First-principles data

We ran r2SCAN+rVV10 on (001)-oriented polar orthorhombic Hf$_{0.5}$Zr$_{0.5}$O$_2$ (space group Pca2_1) between short-circuited (111)-oriented palladium electrodes (film thickness 8 cation planes, ordered cation arrangement, misfit strain taken up by fcc Pd, sharp interfaces, no domain walls, P measured from cubic fluorite and directed away from the interface at plane 1) (remark: not checked against measurements; the electrode is strained by up to 5.4%) and found that its layer-averaged cation Bader charge (cation layer 7) is 2.67 e and its layer-averaged cation Bader charge (cation layer 8) is 2.47 e.
We ran r2SCAN+rVV10 on a hexagonal wurtzite Al$_{0.75}$Y$_{0.25}$N(0001) slab between the Nb-terminated (111) surfaces of two NbN electrodes shorted together (film thickness: 8 cation planes, alloy order: zigzag minority-cation chains, electrodes: rock-salt NbN strained to the film, interfaces: abrupt, single domain, plane order: tail to head of P) (remark: not checked against measurements; the electrode is strained by up to 7.4%; an electrode reconstructed) and found that its layer-averaged cation Bader charge (cation layer 7) is 2.28 e and its layer-averaged cation Bader charge (cation layer 8) is 1.87 e.